{"compound": "short-circuited Ni(111)/wurtzite Al₀.₆₇Sc₀.₃₃N(0001)/Ni(111) capacitor", "system": "8-cation-layer monodomain film, zigzag-chain ordering of the minority cation, abrupt interfaces, face-centered cubic nickel strained to match", "method": "RPBE on r²SCAN+rVV10 geometries", "remark": "the same calculation in r2SCAN+rVV10 missed its lab check; includes any change in the interface's bonding", "change in electron Schottky barrier height on polarization reversal (P away from minus toward the electrode) [eV]": -0.10}
{"compound": "short-circuited Pt(111)/wurtzite Al₀.₆₇Sc₀.₃₃N(0001)/Pt(111) capacitor", "system": "8 cation planes thick, ordered alloy with zigzag chains of the rarer cation, fcc Pt strained to fit the film, abrupt single-domain model, with W in place of the metal of the electrode's first plane at its top interface, at the bottom electrode", "method": "TASK on r²SCAN+rVV10 geometries", "remark": "the same calculation in r2SCAN+rVV10 missed its lab check; an electrode reconstructed; includes any change in the interface's bonding", "change in electron Schottky barrier height on polarization reversal (P away from minus toward the electrode) [eV]": -0.47}